Calculated properties

| Compound | Space group | Case | Functional | Remark | Result |
|---|---|---|---|---|---|
| FeTi2S4 | C2/m | (001) surface, 15.0 Å film | DFT (LDA) | doubtful | ⟨d_NN⟩ 2.258 Å; slab thickness d between the centres of the outermost atoms 14.46 Å; separation of the closest pair of atoms 2.205 Å |
| TiCo2Be (1 1 0) | Fm-3m | 3.9 Å thick layer | DFT-PBE | - | ⟨d_NN⟩ 2.286 Å; slab thickness d between the centres of the outermost atoms 2.237 Å; separation of the closest pair of atoms 2.271 Å |
| WC-type MoN (11-20) | P-6m2 | 7.2 Å thick layer | DFT-PBE | - | ⟨d_NN⟩ 2.123 Å; slab thickness d between the centres of the outermost atoms 5.622 Å; separation of the closest pair of atoms 2.073 Å |
| HfTi5N6 (1 0 0) | C2/m | 9.0 Å thick layer | DFT (LDA) | - | ⟨d_NN⟩ 2.037 Å; slab thickness d between the centres of the outermost atoms 7.540 Å; separation of the closest pair of atoms 1.982 Å |
| TaWN2 (11-20) | P3m1 | 9.2 Å thick layer | DFT-PBE | - | ⟨d_NN⟩ 2.000 Å; slab thickness d between the centres of the outermost atoms 8.256 Å; separation of the closest pair of atoms 1.920 Å |
| 4H-Ag | P63/mmc | (0001) surface, 4.8 Å film | DFT-PBE | - | ⟨d_NN⟩ 2.912 Å; slab thickness d between the centres of the outermost atoms 2.376 Å; separation of the closest pair of atoms 2.912 Å |
| MnVO4 | - | thin (100)-oriented layer, thickness ≈ 10 Å, indexed as {110} in the underlying tetragonal cell, Se substituted for the outermost O | DFT-PBE | - | ⟨d_NN⟩ 1.942 Å; thickness between the outermost atoms 10.60 Å; substituent–host NN distance in the slab 2.472 Å |
| CrCdSTe (11-20) | P3m1 | 7.6 Å thick layer | DFT-PBEsol | - | ⟨d_NN⟩ 2.493 Å; slab thickness d between the centres of the outermost atoms 6.441 Å; separation of the closest pair of atoms 2.263 Å |
| TiCu | P-6m2 | (11-20) surface, 8.1 Å film | DFT-PBE | - | ⟨d_NN⟩ 2.480 Å; slab thickness d between the centres of the outermost atoms 6.894 Å; separation of the closest pair of atoms 2.409 Å |
| InScS3 | P63/mmc | (10-10) surface, 14.4 Å film | DFT-PBE | - | ⟨d_NN⟩ 2.526 Å; slab thickness d between the centres of the outermost atoms 13.09 Å; separation of the closest pair of atoms 2.388 Å |
| WMoS4 | Cm | sheet, 2 layers | r²SCAN+D3(BJ) | - | ⟨d_NN⟩ 2.401 Å; thickness between the outermost atoms 9.326 Å; mean interlayer spacing ⟨d⟩ 6.205 Å |
| Ni3Ga4 (0 0 1) | C2/m | 4.6 Å thick layer | DFT-PBEsol | - | ⟨d_NN⟩ 2.381 Å; slab thickness d between the centres of the outermost atoms 2.808 Å; separation of the closest pair of atoms 2.360 Å |
| PbTe | - | (010) film, about 8 Å thick, with S for the outermost Te | DFT-PBEsol | - | ⟨d_NN⟩ 2.937 Å; thickness between the outermost atoms 5.204 Å; substituent–host NN distance in the slab 2.895 Å |
| PdNi (11-20) | P-6m2 | 5.3 Å thick layer | DFT-PBEsol | - | ⟨d_NN⟩ 2.430 Å; slab thickness d between the centres of the outermost atoms 4.135 Å; separation of the closest pair of atoms 2.355 Å |
| TiWNi4 | C2/m | (100) surface, 3.9 Å film | DFT-PBEsol | - | ⟨d_NN⟩ 2.545 Å; slab thickness d between the centres of the outermost atoms 2.646 Å; separation of the closest pair of atoms 2.541 Å |
| TiVGeSi3 (1 0 0) | C2 | 4.2 Å thick layer | DFT-PBE | - | ⟨d_NN⟩ 2.506 Å; slab thickness d between the centres of the outermost atoms 2.712 Å; separation of the closest pair of atoms 2.475 Å |
| WSSe | P-3m1 | two-dimensional crystal, thickness of 3 layers | PBE+D3(BJ) | - | ⟨d_NN⟩ 2.453 Å; thickness between the outermost atoms 15.76 Å; mean interlayer spacing ⟨d⟩ 6.246 Å |
| IrNiSi2 (1 0 0) | Pmn21 | 3.5 Å thick layer | DFT-PBE | - | ⟨d_NN⟩ 2.245 Å; slab thickness d between the centres of the outermost atoms 1.814 Å; separation of the closest pair of atoms 2.223 Å |
| InGaS2 | P-3m1 | sheet, 3 layers | PBE+D3(BJ) | - | ⟨d_NN⟩ 2.442 Å; thickness between the outermost atoms 20.82 Å; mean interlayer spacing ⟨d⟩ 7.937 Å |
| NiSi (0 0 1) | Pmmn | 18.7 Å thick layer | DFT-PBEsol | - | ⟨d_NN⟩ 2.331 Å; slab thickness d between the centres of the outermost atoms 17.22 Å; separation of the closest pair of atoms 2.325 Å |
| MgZn3O4 (0 1 0) | Cm | 8.1 Å thick layer | DFT-PBEsol | - | ⟨d_NN⟩ 1.921 Å; slab thickness d between the centres of the outermost atoms 6.544 Å; separation of the closest pair of atoms 1.860 Å |
| TiAu2 | I4/mmm | (001) surface, 12.7 Å film | DFT-PBEsol | - | ⟨d_NN⟩ 2.776 Å; slab thickness d between the centres of the outermost atoms 11.24 Å; separation of the closest pair of atoms 2.761 Å |
| GeSiO4 (0 0 1) | P21/c | 9.4 Å thick layer | DFT-PBEsol | - | ⟨d_NN⟩ 1.732 Å; slab thickness d between the centres of the outermost atoms 8.794 Å; separation of the closest pair of atoms 1.639 Å |
| PbSnS2 (1 1 0) | Pmc21 | 8.9 Å thick layer | DFT-PBE | - | ⟨d_NN⟩ 2.646 Å; slab thickness d between the centres of the outermost atoms 7.930 Å; separation of the closest pair of atoms 2.528 Å |
| CsSeO4 (0 0 1) | I41/amd | 10.9 Å thick layer | DFT-PBEsol | - | ⟨d_NN⟩ 1.894 Å; slab thickness d between the centres of the outermost atoms 9.095 Å; separation of the closest pair of atoms 1.657 Å |
| SrPd2As2 | I4/mmm | (100) surface, 6.7 Å film | DFT-PBE | - | ⟨d_NN⟩ 2.649 Å; slab thickness d between the centres of the outermost atoms 4.766 Å; separation of the closest pair of atoms 2.476 Å |
| cristobalite-like GeSe2 | I-42d | (110) surface, 6.1 Å film | DFT-PBEsol | - | ⟨d_NN⟩ 2.313 Å; slab thickness d between the centres of the outermost atoms 6.408 Å; separation of the closest pair of atoms 2.226 Å |
| AuAg3 (11-20) | R-3m | 8.6 Å thick layer | DFT-PBEsol | - | ⟨d_NN⟩ 2.794 Å; slab thickness d between the centres of the outermost atoms 7.056 Å; separation of the closest pair of atoms 2.768 Å |
| Ta2AsP (1 0 0) | Imm2 | 5.1 Å thick layer | DFT-PBE | - | ⟨d_NN⟩ 2.494 Å; slab thickness d between the centres of the outermost atoms 3.776 Å; separation of the closest pair of atoms 2.361 Å |
| fluorite CdF2 (1 1 0) | - | 7.5 Å thick layer | DFT (LDA) | - | ⟨d_NN⟩ 2.238 Å; slab thickness d between the centres of the outermost atoms 5.710 Å; separation of the closest pair of atoms 2.211 Å |
| TaNbC2 (10-10) | R-3m | 4.5 Å thick layer | DFT-PBEsol | - | ⟨d_NN⟩ 2.048 Å; slab thickness d between the centres of the outermost atoms 3.407 Å; separation of the closest pair of atoms 2.005 Å |
| GeBiSbTe4 | R3m | two-dimensional crystal, thickness of 2 layers | rev-vdW-DF2 | - | ⟨d_NN⟩ 3.004 Å; thickness between the outermost atoms 25.15 Å; mean interlayer spacing ⟨d⟩ 13.98 Å |